First-principles data

Crystal; Space group; Case; Method; Remark; Result
clean (0001) surface of ruthenium; -; full inhibitor layer of trimethylamine (bound by NMe3 → C3H8N* + ½ H2), supercell area 1.57 nm², surface density 3.2 molecules per nm²; r2SCAN+rVV10; -; "mean length of the C-Ru bonds to the surface 2.27 Å; mean length of the N-Ru bonds to the surface 2.25 Å; mean Bader charge of a molecule's largest adsorbed fragment -0.34 e; change in the cell's dipole moment from the uninhibited surface (positive if its positive end points outward) 2.11 e Å"
the reaction Al(N(CH3)2)3* + Ta(CH3)3Cl2* → Al(N(CH3)2)3Cl* + Ta(CH3)3Cl* on Al-terminated Al3Ta(110); -; -; r2SCAN+rVV10//rev-vdW-DF2; "this method puts whole depositions too far uphill; an adsorbed state has a lower form, perhaps behind a barrier"; reaction energy (each species adsorbed separately) -1.54 eV
bare Ge(100) in the p(2×2) buckled-dimer reconstruction; -; reaction GeH4 → GeH3* + H*, lateral cell area 1.28 nm², under 10 Pa of gas; transition-state theory on HSE06-D3(BJ)//r2SCAN+rVV10; "r2SCAN+rVV10 missed its lab check on sticking probabilities; a by-product's leaving isn't counted; a lower path may exist; the product can fall back, so it assumes a further step that takes 1 s"; "log10 of the net rate per site in s⁻¹, ignoring competing reactions (150 °C) -1.0; log10 of the net rate per site in s⁻¹, ignoring competing reactions (250 °C) -0.5; log10 of the net rate per site in s⁻¹, ignoring competing reactions (350 °C) -0.1; log10 of the net rate per site in s⁻¹, ignoring competing reactions (450 °C) -0.5"
a shorted capacitor of polar (Pca21) Hf0.5Zr0.5O2 (001) between Mo(110) electrodes; -; 8 cation planes thick, ordered alloy, bcc Mo strained to fit the film, abrupt single-domain model, polarization counted from cubic fluorite, with La in place of all the outermost cations and 1/2 O removed for each outermost cation at its top interface, polarized away from the top interface, at the interface that the polarization points away from; r2SCAN+rVV10; "not checked against measurements; the film reconstructed here"; "distance from the film's outermost cations to the electrode's first plane 3.17 Å; buckling of the electrode's first plane 0.43 Å; Bader charge of the nearer half of the electrode 1.58 e/nm²; mean Bader charge of the film's outermost O -1.20 e; greatest height of the film's O beyond its outermost cations 1.88 Å"
Cr-substituted polar orthorhombic ZrO2 with Cr on 6.25% of cation sites and 1.56% of the O sites vacant to compensate it; -; zero stress, single Zr30Cr2O63 SQS cell, homogeneous polarization switching with polar and spacer layers interchanged; r2SCAN+rVV10; -; "mean travel of the anions relative to the cations 0.499 Å; effective charge of an anion over its travel -1.96 e"
gas-phase reaction [RhCl(CO)2]2 → 2 RhCl(CO)2; -; -; ωB97M(2)//PBE0-D3(BJ); not checked against measurements; dissociation enthalpy at 298 K 263.0 kJ/mol
bixbyite In2O3; -; interstitial oxygen adjacent to hydrogen at an interstitial site (O_i–H_i), q = +1; r2SCAN; -; "Bader charge of In (one atom 2.8 Å from the defect's centre) 1.93 e; Bader charge of O (one atom 3.0 Å from the defect's centre) -1.28 e; Bader charge of O (one atom 3.2 Å from the defect's centre) -1.28 e; Bader charge of O (mean over 2 atoms 3.3 Å from the defect's centre) -1.28 e; Bader charge of In (one atom 3.4 Å from the defect's centre) 1.94 e; Bader charge of O (one atom 3.5 Å from the defect's centre) -1.28 e"
4H-SiC; -; oxygen at an interstitial site adjacent to nitrogen at an interstitial site (O_i–N_i), 4H polytype, charge -1, on the C site with 4 Si at 1.88 to 1.90 Å, atom: C with 1 N at 1.42 Å, 1 O at 1.44 Å and 2 Si at 1.83 Å, 1.4 Å from the defect; PBEsol ΔSCF on r2SCAN geometries; such values missed their lab check; "core-level C 1s binding-energy shift (relative to the same site in the perfect crystal) 1.69 eV; core-level C 1s binding-energy shift (relative to the mean over C's sites in the perfect crystal) 1.66 eV"
orthorhombic LaNi2In; Pmma, no. 51; at the r2SCAN equilibrium geometry, lattice constants ordered b < a < c; r2SCAN + Boltzmann transport with a constant mean free path; not checked against measurements; "transverse orbital magnetoresistance Δρ/ρ (averaged over three axes, with field times mean free path at 100 T nm) 2.2 %; transverse orbital magnetoresistance Δρ/ρ (averaged over three axes, with field times mean free path at 1000 T nm) 54 %; longitudinal orbital magnetoresistance Δρ/ρ (averaged over three axes, with field times mean free path at 100 T nm) 1.1 %; longitudinal orbital magnetoresistance Δρ/ρ (averaged over three axes, with field times mean free path at 1000 T nm) 19 %"
sinoite (Si2N2O); -; vacancy on the nitrogen sublattice (V_N), charge +2, spin 1/2, about C1 symmetry, nucleus: N with 3 Si at 1.68 to 1.75 Å, 3.21 Å from the atom with the most spin; HSE06; this charge is never the stable one; net p spin on the atom (in its PAW sphere) 0.063 electrons
amorphous-phase InGaZnO4; -; "O atom (of a hydroxyl; neighbours Ga at 1.96 Å (which has 4 O), Zn at 2.16 Å (4 O), Ga at 2.17 Å (5 O); H at 0.984 Å; 0.98 Å from the defect) at interstitial H (charge -1; as a hydroxyl; nearest metals Zn at 2.3 Å, Ga at 2.3 Å, Ga at 2.5 Å, Ga at 2.6 Å and Zn at 2.9 Å)"; r2SCAN; "not checked against measurements; a learned potential made the glass; it may ionize in a larger cell; metals trap two of the electrons, and in HSE06 such forms are almost never as stable as charge +1; without the cell's charged background, about 0.2 eV higher per unit of positive charge; with the core hole its sign may differ"; "initial-state O 1s binding-energy shift (relative to its element's mean in the defect-free film) 0.69 eV; initial-state O 1s binding-energy shift (relative to the same atom without the defect) 0.78 eV"
TiSi2; Fddd; off-center N on Ti's site, with a the shortest axis and c the longest; RPBE; not checked against measurements; "formation energy relative to that of N's most stable site (extreme Ti-rich limit, where a native defect costs no energy) 3.23 eV; formation energy relative to that of N's most stable site (extreme Si-rich limit, where a native defect costs no energy) 0.00 eV; formation energy relative to that of N's most stable site (chemical potentials midway between their two extremes) 1.54 eV"
one Co atom on free-standing pristine graphene; -; -; RPBE on r2SCAN+rVV10 geometries; "not checked against measurements; assumes that the spin changes freely"; barrier to pass through the sheet from where it lands 6.94 eV
SiH2Cl2 adsorbed on Si(100)-(2×1), with one Cl on each dimer atom; -; coverage 0.85 per nm², intact; r2SCAN+rVV10; not checked against measurements; adsorption energy (negative if bound) -0.24 eV
Cu in place of one Si atom 2.7 Å below the Si-terminated hexagonal MoSi2(10-11) surface; -; -; r2SCAN+rVV10 on rescaled rev-vdW-DF2 geometries; the same calculation in rev-vdW-DF2 missed its lab check on pure metals; "substitution energy (Cu taken from solid Cu, Si returned to solid Si) 1.03 eV; segregation energy (from the like site 4.5 Å deep, negative if this site is favored) -0.15 eV"
amorphous HfO2 (6.7 F nm⁻²); -; ligand transfer F* + Ga(NMe2)3 → NMe2* + GaF(NMe2)2, which hands NMe2 to a top Hf atom (originally bonded to 5 F and 1 O), lateral cell area of 1.19 nm²; RPBE//r2SCAN+rVV10; "r2SCAN+rVV10 missed its lab check on barriers; a higher saddle may lie on the way; a lower path may exist; one patch of a glass that a learned potential made; the surface is metastable, as it has a lower form"; "activation barrier (from the adsorbed state) 1.45 eV; transition-state energy (relative to the separated reactants) 1.15 eV; reverse barrier (from the adsorbed products) 0.67 eV"
rutile cell of 8 TiO2 formula units in which tin replaces 1 of the titanium atoms; -; coherent (001) film at -2% biaxial strain, one C2/m domain, ideal rutile axes chosen so that a ≤ b, 0 K, strain held constant; PBEsol; "the same calculation in r2SCAN+rVV10 missed its lab check; functionals give different space groups; undoped rutile TiO2 comes out much too soft"; "permittivity between fields of ±1 MV/cm (normal to the film) 214; polarization induced by 1 MV/cm (normal to the film) 18.82 μC/cm²; energy density stored at 1 MV/cm (normal to the film) 7.25 J/cm³"
alpha-quartz SiO2; -; nitrogen at an interstitial site (N_i), charge 0, spin 1/2, about C1 symmetry, nucleus: O with 1 N at 1.31 Å, part of the defect and with the most spin; r2SCAN on HSE06 geometries; in a test radical the isotropic part was over 25% off the all-electron value; "isotropic ¹⁷O hyperfine coupling a -72.5 MHz; axial ¹⁷O hyperfine coupling b (A∥ = a + 2b) -97.6 MHz"
reaction Ni(CO)3* → Ni(CO)2* + CO* on Al/Ni-terminated NiAl(110) precovered with 5.3 Al(CH3) per nm²; -; simulation cell of 0.94 nm² in the surface plane; harmonic transition-state theory on optB88-vdW//rev-vdW-DF2; "the same calculation in rev-vdW-DF2 missed its lab check on clean surfaces' barriers; the barrier may be too low, as DFT didn't follow the whole path"; "log10 of the forward rate constant in s⁻¹ (200 °C) 9.9; log10 of the forward rate constant in s⁻¹ (300 °C) 10.4; log10 of the forward rate constant in s⁻¹ (400 °C) 10.8; log10 of the backward rate constant in s⁻¹ (300 °C, per site at unit coverages) 3.1"
disordered RuO2 layer on Ru(0001), with 3.8 OH per nm² (a model of ruthenium's native oxide); -; MoF6 adsorbed, lateral cell area: 1.57 nm²; r2SCAN+rVV10; "a structure isn't fully relaxed; one patch of a glass that a learned potential made; the reference surface relaxed to a lower form"; "shortest distance from the molecule's Mo to the surface's O 1.87 Å; shortest distance from the molecule's F to the surface's Ru 2.15 Å; shortest distance from the molecule's F to the surface's H 1.93 Å; elongation of the molecule's most stretched Mo-F bond on adsorption 15 %; net Bader charge of the adsorbed molecule -0.49 e"
the aqueous cleavage of the Si-Ge bond of Si(OSiH3)2(GeH3)-GeH3 (a cluster model of SiGe under its native oxide) by HF2⁻; -; 3 further explicit waters, etchant at 1 mol/L, associative path; PBE0-D3(BJ)/SMD//B3LYP-D4; "this method missed its lab check; ωB97M-V's barriers for Ge and SiGe are far above those from measured etch rates"; "Gibbs energy barrier at 25 °C (largest rise from the reactants or any minimum reached first) 55.3 kJ/mol; log10 of the Eyring rate per bond in s⁻¹ (25 °C, 1 mol/L of etchant) 3.1"
clean (111) surface of copper; -; "reaction Hf(OtBu)4 → C16H35HfO4* + H* (by C-H scission; Hf(OtBu)4 = tetrakis(tert-butoxo)hafnium) at a full inhibitor layer of 3-hexyne (bound by hexyne → C6H9* + ½ H2; 2.7 per nm²), less one molecule per cell,, lateral cell area: 1.48 nm²"; r2SCAN+rVV10; "not checked against measurements; the inhibitors move aside, over an unknown barrier"; "transition-state energy (relative to the separated reactants) 0.76 eV; activation barrier (from the adsorbed state) 1.80 eV; shift of the transition-state energy by the inhibitor (inhibited less uninhibited surface, each at its best site) 1.10 eV; reaction energy (from the separated reactants to the adsorbed products) -0.26 eV"
wet chemical oxidation of the Si-Si bond of SiH(SiH3)(OH)-SiH3 (Si cluster model) with aqueous H2O2; -; concerted oxidation with 3 additional explicit waters, etchant concentration 1 mol L⁻¹; DLPNO-CCSD(T)/CBS//B3LYP-D4 plus ωB97M-V/SMD solvation; "this method missed its lab check; a lower path may exist"; "Gibbs energy barrier at 25 °C (largest rise from the reactants or any minimum reached first) 106.5 kJ/mol; log10 of the Eyring rate per bond in s⁻¹ (25 °C, 1 mol/L of etchant) -5.9"
near-interface O vacancy with H incorporated in an amorphous Al2O3/bixbyite In2O3(001) stack; -; 1.9 Å from interface 1 on the amorphous Al2O3 side; HISS; "one site in one model; includes a wider rearrangement of the stack; a lower structure may be missing; the passivant doesn't stay bonded at the defect; its depth differs with its charge; not checked against measurements"; "binding energy (positive if bound) relative to a free H atom (Fermi level at the VBM of bixbyite In2O3) 6.73 eV; binding energy (positive if bound) relative to a free H atom (Fermi level at mid-gap of bixbyite In2O3) 4.96 eV; binding energy (positive if bound) relative to a free H atom (Fermi level at the CBM of bixbyite In2O3) 3.18 eV"